Computed values

At the r2SCAN on HSE06 geometries level, Cu_Hf in monoclinic HfO2 (charge +1, spin 1, about C1 symmetry, nucleus: O with 1 Cu at 1.80 Å and 2 Hf at 2.08 to 2.20 Å, 2.62 Å from the atom with the most spin) (remark: a lower, rearranged state exists; the ground state is unsure) shows a quadrupole coupling eQVzz/h of ¹⁷O of -7.43 MHz and a net spin on the atom (in its Voronoi cell) of 0.055 electrons.
At the r2SCAN on HSE06 geometries level, H_i in alpha-quartz O2Si in P3221, no. 154 (charge 0, spin 1/2, about C2 symmetry, nucleus: O with 2 Si at 1.61 Å, 2.36 Å from the atom with the most spin, mean of 2 alike) (remark: this charge is never the stable one) shows a quadrupole coupling eQVzz/h of ¹⁷O of -5.20 MHz and a net spin on the atom (in its Voronoi cell) of 0.025 electrons.